Crystal & Symmetry & System & Method & Cubic anharmonic force as a percentage of the harmonic force at classical thermal displacements & Percent of heat-carrying phonon scattering due to four-phonon processes & Wigner coherence term as a percentage of total κ$_{L}$ \\
\hline
monoclinic Zn$_{2}$AlAsO$_{6}$ & C2/c, No. 15 & at 300 K & r2SCAN & 13 & 4 & 3 \\
BaSrMnS3 & Pnma & at 600 K & r2SCAN+rVV10 & 28 & 14 & 23 \\
monoclinic KBiGeS$_{4}$ & P2$_{1}$/c, No. 14 & at 300 K & r2SCAN+rVV10 & 19 & 15 & 41 \\
tetragonal MgMnInO$_{4}$ & P4$_{1}$22, No. 91 & at 600 K & r2SCAN+U & 23 & 6 & 14 \\
monoclinic Ni$_{4}$Ge$_{3}$Si & P2$_{1}$/m, No. 11 & at 300 K & r2SCAN & 20 & 4 & 5 \\
Ba2GeP2 & P21/c & at 300 K & r2SCAN+rVV10 & 19 & 5 & 5 \\
monoclinic CaFeF$_{4}$ & C2/c, No. 15 & at 300 K & r2SCAN+U & 22 & 10 & 20 \\
rhombohedral FeSiP$_{3}$O$_{11}$ & R$\bar{3}$c, No. 167 & at 600 K & r2SCAN+U & 19 & 32 & 41 \\
monoclinic NaY(PO$_{4}$)F & C2/m, No. 12 & at 300 K & r2SCAN & 13 & 25 & 26 \\
CdSnAsP & Cc & at 600 K & r2SCAN+rVV10 & 25 & 28 & 2 \\
monoclinic BiTeO$_{4}$ & C2, No. 5 & at 300 K & r2SCAN & 13 & 16 & 43 \\
monoclinic ScGa$_{2}$AlO$_{6}$ & C2/c, No. 15 & at 300 K & r2SCAN & 14 & 3 & 3 \\
InCr(BO3)2 & R-3 & at 600 K & r2SCAN+U & 18 & 7 & 4 \\
orthorhombic CoCO$_{3}$ & Pnma, No. 62 & at 300 K & r2SCAN+U & 12 & 7 & 6 \\
trigonal MnPS$_{3}$ & P$\bar{3}$1m, No. 162 & at 300 K & r2SCAN+rVV10 & 16 & 8 & 3 \\
monoclinic Y$_{2}$IrO$_{6}$ & P2$_{1}$/c, No. 14 & at 600 K & r2SCAN & 22 & 11 & 24 \\
double perovskite Sr$_{2}$CoTeO$_{6}$ & - & at 600 K & r2SCAN+U & 22 & 23 & 34 \\
rhombohedral AuInS$_{2}$ & R$\bar{3}$m, No. 166 & at 300 K & r2SCAN & 19 & 9 & 1 \\
La2Pd2O5 & P42/m & at 300 K & r2SCAN & 16 & 3 & 4 \\
tetragonal Ga$_{2}$GeS & I$\bar{4}$2d, No. 122 & at 600 K & r2SCAN & 25 & 15 & 6 \\
V2O3(SeO4)2 & C2/c & at 300 K & r2SCAN & 15 & 11 & 15 \\
orthorhombic BaCuScS$_{3}$ & Cmcm, No. 63 & at 300 K & r2SCAN & 21 & 9 & 6 \\
monoclinic La$_{2}$ScRhO$_{6}$ & P2$_{1}$/c, No. 14 & at 300 K & r2SCAN & 15 & 5 & 8 \\
SrGeTeO6 & P312 & at 300 K & r2SCAN & 12 & 5 & 2 \\